Simulation summary

With scalar-relativistic r²SCAN, we obtain for an isolated pair of neutral Al and La atoms (lowest electronic state found) an energy of the HOMO with the atoms 0.6 Å apart of -3.62 eV, an energy of the HOMO with the atoms 0.7 Å apart of -4.30 eV, an energy of the HOMO with the atoms 0.8 Å apart of -3.91 eV, an energy of the HOMO with the atoms 0.9 Å apart of -3.73 eV, an energy of the HOMO with the atoms 1 Å apart of -3.86 eV and an energy of the HOMO with the atoms 1.1 Å apart of -4.06 eV.

With scalar-relativistic r²SCAN, we obtain for an isolated Cs⁰–Bi⁰ atom pair (lowest electronic state identified) an energy of the HOMO with the atoms 0.4 Å apart of -5.27 eV, an energy of the HOMO with the atoms 0.45 Å apart of -4.46 eV, an energy of the HOMO with the atoms 0.5 Å apart of -4.61 eV, an energy of the HOMO with the atoms 0.6 Å apart of -4.76 eV, an energy of the HOMO with the atoms 0.7 Å apart of -2.81 eV and an energy of the HOMO with the atoms 0.8 Å apart of -3.44 eV.

With scalar-relativistic r²SCAN, we obtain for an isolated pair of neutral S atoms (lowest electronic state found) an energy of the HOMO with the atoms 1.6 Å apart of -5.26 eV and an energy of the HOMO with the atoms 1.8 Å apart of -5.91 eV.

With scalar-relativistic r²SCAN, we obtain for an isolated pair of neutral Tc and Rh atoms (lowest electronic state found) an energy of the HOMO with the atoms 0.3 Å apart of -5.03 eV, an energy of the HOMO with the atoms 0.35 Å apart of -3.94 eV, an energy of the HOMO with the atoms 0.4 Å apart of -4.08 eV, an energy of the HOMO with the atoms 0.45 Å apart of -4.06 eV, an energy of the HOMO with the atoms 0.5 Å apart of -4.87 eV and an energy of the HOMO with the atoms 0.6 Å apart of -4.08 eV.